When an iron interstitial in β-silicon nitride is calculated with r²SCAN, the binding energy of one added Fe atom is -4.95 eV, the volume that one added Fe atom takes up is 1.6 Å³ and the change of the cell's net moment with one Fe atom added is 2 μB.